- the reaction CH3C(CH2)NCCH2* → CH3C(CH2)N* + CH2C* on Si-terminated NiSi2(111): r2SCAN+rVV10//rev-vdW-DF2 (remark: not checked against measurements) reaction energy E_rxn, non-interacting separate adsorbates 0.32 eV
- the reaction CHCHCHC(C)C* → CHCHCH* + CCC* on Ni/Si-terminated NiSi(111): r2SCAN+rVV10//rev-vdW-DF2 (remark: not checked against measurements) reaction energy E_rxn, non-interacting separate adsorbates -0.75 eV
- OH-terminated amorphous SiO2 (4.1 OH nm⁻²), reaction [C4H7O2]* + Mo(CO)6 → [C4H7O2]Mo(CO)5* + CO at a full inhibitor layer of butanoic acid (bound by nPrCOOH + OH* → C4H7O2* + H2O; 3.4 per nm²), less one molecule per cell,, 1.45 nm² of surface per supercell: r2SCAN+rVV10 (remark: not checked against measurements; one patch of a glass that a learned potential made; the slab has a lower form) energy of the adsorbed products relative to the separated reactants 0.35 eV, reaction energy between isolated reactants and isolated products 0.37 eV
- H2* dissociation to 2 H* on Rh(111) pre-covered with 4.0 Cl atoms/nm², slab area 1.01 × 10⁻¹⁴ cm² per cell: RPBE//rev-vdW-DF2 (remark: not checked against measurements) reaction energy E_rxn, non-interacting separate adsorbates -0.31 eV
- clean (111) surface of copper, reaction [C6H6N]* + HfCpCl3 → Cl* + [C6H6N]Hf(C5H5)Cl2 (HfCpCl3 = trichloro(cyclopentadienyl)hafnium) at a full inhibitor layer of aniline (bound by aniline → C6H6N* + ½ H2; 5.4 per nm²), 1.48 nm² of surface per supercell: r2SCAN+rVV10 (remark: not checked against measurements; a surface atom is drawn up, over an unknown barrier; the separated products may be too high) reaction energy between isolated reactants and isolated products 2.08 eV
- pristine (100) surface of TiN, reaction RuCp2 → C10H9Ru* + H* (by C-H scission, with the H going to the surface's N; RuCp2 = bis(cyclopentadienyl)ruthenium) at a full inhibitor layer of butanal (bound by butanal → C4H7O* + ½ H2; 5.6 per nm²), 1.78 nm² of surface per supercell: optB88-vdW//r2SCAN+rVV10 (remark: not checked against measurements; a spectator ligand has slipped on or left its metal; the inhibitors move aside, over an unknown barrier) energy of the adsorbed products relative to the separated reactants 2.73 eV
- dissociation of adsorbed RuH(PF2)2(PF3)2 into adsorbed Ru(PF2)2(PF3)2 and H on Ru(0001): rev-vdW-DF2 (remark: this method puts whole depositions too far uphill; a bond is so stretched that an adsorbate may be little more than its pieces) reaction energy E_rxn, non-interacting separate adsorbates -0.24 eV
- the reaction MoCp2Cl2* + Al(CH3)2* → MoCp2Cl* + Al(CH3)2Cl* on Mo(110): RPBE//rev-vdW-DF2 (remark: this method puts whole depositions too far uphill) reaction energy E_rxn, non-interacting separate adsorbates -2.03 eV
- splitting of chemisorbed SiClI2 into adsorbed SiClI and an iodine adatom on Si-terminated MoSi2(112) with the tetragonal structure: rev-vdW-DF2 (remark: not checked against measurements) reaction energy E_rxn, non-interacting separate adsorbates -0.41 eV
- surface reaction Al(CH3)ClI* → Al(CH3)I* + Cl* on the Al-terminated γ-TiAl(110) surface: RPBE//rev-vdW-DF2 (remark: this method puts whole depositions too far uphill) reaction energy E_rxn, non-interacting separate adsorbates 0.12 eV
- CCCCC(ads) → CCC(ads) + C2(ads) on C54-phase TiSi2(111) with Si termination: RPBE//rev-vdW-DF2 (remark: not checked against measurements; the surface itself rearranges) reaction energy E_rxn, non-interacting separate adsorbates 0.68 eV
- sp²-bonded amorphous phase of BN, reaction B-N + H2 → B-H + H-N of one molecule with one B-N bond, lowest-lying among such bonds considered: r2SCAN on r2SCAN+rVV10 geometries (remark: the same calculation in r2SCAN+rVV10 missed its lab check on reaction energies; the glass is a bond-switching model) overall reaction energy from the free gas molecule and guest-free glass to the product (negative if downhill) -2.47 eV
- hydroxylated m-ZrO2(-111) with 4.5 bridging OH/nm², reaction MoCl5 → MoCl4* + Cl* at a full inhibitor layer of butylphosphonic acid (bound by BuPO3H2 + OH* → PC4H10O3* + H2O; 4.5 per nm²), less one molecule per cell,, 1.33 nm² of surface per supercell: HSE06-D3(BJ)//r2SCAN+rVV10 (remark: not checked against measurements; a product has no bond to the surface, and might desorb; a surface atom is drawn up, over an unknown barrier; the reference layer relaxed to a lower form) energy of the adsorbed products relative to the separated reactants -1.94 eV
- CH3O* → HCHO* + H* on the Al-terminated Al3Ti(110) surface: RPBE//rev-vdW-DF2 (remark: not checked against measurements) reaction energy E_rxn, non-interacting separate adsorbates 1.20 eV
- reaction Pt(CH3)(Cp)* → Pt(Cp)* + CH3* on Si-terminated PtSi(011) (axes b < a < c): rev-vdW-DF2 (remark: this method puts whole depositions too far uphill; the surface itself rearranges) reaction energy E_rxn, non-interacting separate adsorbates -1.23 eV
- TaI2* + H* → TaI* + HI* on Si-terminated TaSi2(10-12): rev-vdW-DF2 (remark: this method puts whole depositions too far uphill; the surface itself rearranges) reaction energy E_rxn, non-interacting separate adsorbates 1.63 eV
- elementary step CH* → C* + H* on HfN(100) (Hf/N-terminated): RPBE//rev-vdW-DF2 (remark: not checked against measurements; the program warned about an electronic state) reaction energy E_rxn, non-interacting separate adsorbates 0.05 eV
- clean (110) surface of tungsten, reaction [C5H7O2]* + MoO2Cl2 → Cl* + [C5H7O2]MoO2Cl* at a full inhibitor layer of acetylacetone (enol) (bound by Hacac → C5H7O2* + ½ H2; 2.7 per nm²), 1.48 nm² of surface per supercell: rev-vdW-DF2//r2SCAN+rVV10 (remark: not checked against measurements) energy of the adsorbed products relative to the separated reactants -0.06 eV
- the reaction SiH2OC(CH3)(CHC(CH3)(O))* → acac* + SiH2* on Ni(111), acac: acetylacetonate: rev-vdW-DF2 (remark: not checked against measurements) reaction energy E_rxn, non-interacting separate adsorbates 0.29 eV
- AlHCl2* → AlCl2* + H* on the Al-terminated Al3Ta(110) surface: r2SCAN+rVV10//rev-vdW-DF2 (remark: this method puts whole depositions too far uphill) reaction energy E_rxn, non-interacting separate adsorbates 0.77 eV
- OH-terminated amorphous Al2O3 (7.2 OH nm⁻²), reaction MoCl5 → MoCl4* + Cl* at a full inhibitor layer of phenol (bound by phenol + OH* → C6H5O* + H2O; 3.6 per nm²), less one molecule per cell,, 1.11 nm² of surface per supercell: optB88-vdW//r2SCAN+rVV10 (remark: not checked against measurements; one patch of a glass that a learned potential made; the slab has a lower form) energy of the adsorbed products relative to the separated reactants -0.57 eV
- otherwise clean Si(001)-2×1, with one Ge atom just under the site, reaction SiH3* → SiH2* + H* (decomposition of an adsorbed fragment; the group's H moves to a surface Si atom that is three or more bonds from its site, and its Si atom bonds to a surface Si atom that is bonded to its site) at the two atoms of one dimer (Si-SiH3 and Si-H), 2.36 nm² cell: HSE06-D3(BJ)//r2SCAN+rVV10 (remark: not checked against measurements; a bare dimer is flat rather than buckled in some state; its electronic state is in doubt; other bonds change too; the product isn't quite the equation's) ΔrE 0.85 eV
- OH-terminated amorphous TiO2 (4.1 OH nm⁻²), reaction O-H* + MoCl5 → O-MoCl4* + HCl at a full inhibitor layer of butanethiol (bound by BuSH + OH* → C4H9S* + H2O; 2.7 per nm²), less one molecule per cell,, 1.46 nm² of surface per supercell: optB88-vdW//r2SCAN+rVV10 (remark: not checked against measurements; one patch of a glass that a learned potential made; other bonds change too; the separated products may be too high) reaction energy between isolated reactants and isolated products -1.27 eV
- hydrogenated amorphous silicon carbon nitride (SiCN:H) with 39 at.% H (model composition Si36N22C28H54), reaction Si-N + H2 → Si-H + H-N of one molecule with one Si-N bond, one representative bond, d(Si–N) = 1.73 Å, attacked Si bound to 2 N + 2 C, leaving N to 1 H + 2 Si, angles to the bond at N = 121°, 123°: r2SCAN on r2SCAN+rVV10 geometries (remark: the same calculation in r2SCAN+rVV10 missed its lab check on reaction energies; the glass is a bond-switching model) overall reaction energy from the free gas molecule and guest-free glass to the product (negative if downhill) 1.26 eV
- the reaction Al(CH3CH(CH2)CH3)3Cl* + Ni(tmeda)Cl* → Ni(CH3CH(CH2)CH3)(tmeda)Cl* + Al(CH3CH(CH2)CH3)2Cl* on Al/Ni-terminated NiAl(110), tmeda: tetramethylethylenediamine: optB88-vdW//rev-vdW-DF2 (remark: this method puts whole depositions too far uphill) reaction energy E_rxn, non-interacting separate adsorbates 0.32 eV
- otherwise clean Si(001)-2×1 with one As atom at the other end of the first atom's dimer, reaction H* + H* → H2(g) (recombinative desorption) at neighbouring atoms of two dimers in one row (Si-H and Si-H), slab model with a 2.36 nm² lateral cell: r2SCAN+rVV10 (remark: not checked against measurements; a bare dimer is flat rather than buckled in some state) ΔE to the non-interacting products (reaction energy) 2.13 eV, reaction energy with products still adsorbed 2.19 eV
- CH2OH* dissociation into CH2* and OH* on Ir(111): r2SCAN+rVV10//rev-vdW-DF2 (remark: not checked against measurements) reaction energy E_rxn, non-interacting separate adsorbates 0.06 eV
- a-Si3N4 with 4.3 NH2/nm² and 4.3 NH/nm², reaction NMe3 → C3H9N* (in which the surface's N-Si bond parts; NMe3 = trimethylamine), 1.16 nm² of surface per supercell: rev-vdW-DF2//r2SCAN+rVV10 (remark: not checked against measurements; its edge-sharing tetrahedra may be unusually reactive; one patch of a glass that a learned potential made; other bonds change too; the slab has a lower form) energy of the adsorbed products relative to the separated reactants -0.44 eV
- p-OSG (SiCOH) with 2 CH3 per 3 Si (cell composition Si27C18O45H54), reaction Si-CH3 + H2 → Si-H + CH4 of one molecule with one Si-CH3 bond, attack on Si bonded to 3 O and 1 C, cleaving one 1.84 Å bond to C that carries 3 H and 1 Si, at 109°, 111° and 112° to that bond, site chosen for low TS energy: r2SCAN+rVV10 (remark: this method missed its lab check on reaction energies; the glass is a bond-switching model) energy change on reaction (starting from the free gas and the empty glass, by-product lost to the gas phase, negative if energetically favoured) -0.02 eV
- CH3CCH* → CH2CCH* + H* on the Si-terminated CoSi2(111) surface: RPBE//rev-vdW-DF2 (remark: not checked against measurements) reaction energy E_rxn, non-interacting separate adsorbates 0.72 eV
- surface reaction ScI3(ads) + H(ads) → ScI2(ads) + HI(ads) on Al/Sc-terminated Al3Sc(111): r2SCAN+rVV10//rev-vdW-DF2 (remark: this method puts whole depositions too far uphill) reaction energy E_rxn, non-interacting separate adsorbates 2.62 eV